Computed values

Cl-transfer step from adsorbed RuCl(CO)2 to the Ru(0001) surface, RuCl(CO)2* → Ru(CO)2* + Cl* | r²SCAN+rVV10//rev-vdW-DF2 (remark: this method puts whole depositions too far uphill) | ΔE_r (each adsorbed species calculated separately) -0.62 eV
Cl-transfer step from adsorbed Mo(CH3)Cl to the Mo(110) surface, Mo(CH3)Cl* → Mo(CH3)* + Cl* | RPBE//rev-vdW-DF2 (remark: this method puts whole depositions too far uphill) | ΔE_r (each adsorbed species calculated separately) 0.33 eV